Computed values

When Sr2CdSnCl8 (P2/m) is calculated with DFT-r2SCAN, the r2SCAN gap without the coupling is 3.54 eV.